DD-r2SCAN + one-dimensional multiphonon theory with HSE06 coupling run on bixbyite In2O3 [Ia-3], As on O's site, net spin 1 μB at charge +4 and 0 μB at charge +3 (remark: it has rearranged away from the named sites; one charge is never the lowest (negative U); from an extrapolated curve; such values missed their lab check badly, and real capture can be far faster) finished: σ_n (direct multiphonon, 300 K, q = +4) = 7.2e-15 cm²
HSE06 + one-dimensional multiphonon theory run on corundum (Al₂O₃), oxygen vacancy defect adjacent to an oxygen vacancy defect, net magnetization 1 μB (q = -1), 0 μB (q = -2) (remark: such values missed their lab check badly, and real capture can be far faster) finished: σ_n (direct multiphonon, 300 K, q = -1) = 8.9e-17 cm², σ_n (direct multiphonon, 150 K, q = -1) = 2e-17 cm², σ_n (direct multiphonon, 450 K, q = -1) = 1.8e-16 cm², electron capture coefficient C_n at 300 K by direct multiphonon capture, initial charge state -1 = 1.7e-09 cm³/s, E_σ for electron capture near 300 K, initial charge state q = -1 = 0.05 eV
HSE06 + one-dimensional multiphonon theory run on wurtzite GaN [P63mc], O on N's site next to a vacancy of Ga, net spin 1 μB at charge -1 and 0 μB at charge -2 (remark: other routes probably dominate; such values missed their lab check badly, and real capture can be far faster) finished: σ_n (direct multiphonon, 300 K, q = -1) = 1.7e-21 cm², σ_n (direct multiphonon, 150 K, q = -1) = 2.7e-22 cm², σ_n (direct multiphonon, 450 K, q = -1) = 6e-21 cm², electron capture coefficient C_n at 300 K by direct multiphonon capture, initial charge state -1 = 4.6e-14 cm³/s, E_σ for electron capture near 300 K, initial charge state q = -1 = 0.08 eV
r2SCAN + one-dimensional multiphonon theory with HSE06 coupling run on monoclinic Ga₂O₃, gallium vacancy defect adjacent to oxygen-site nitrogen, Ga site: 4-fold O coordination, mean distance 1.84 Å, O site: 3-fold Ga coordination, mean distance 1.87 Å, net moment 1 μB (q = -1) and 0 μB (q = -2), metastable geometry for q = -2 (remark: one charge is never the lowest (negative U); a lower electronic state was found; such values missed their lab check badly, and real capture can be far faster) finished: σ_n (direct multiphonon, 300 K, q = -1) = 1.6e-23 cm²